DFT results

Task: estimate the r²SCAN result for a Zn-on-Pd substitution (ZnPd) in Al8Pd4Th (I4/mmm) (25% Zn).
Answer: electronic DOS in a window of about ±0.4 eV centered on the Fermi energy 0.283 states/eV per atom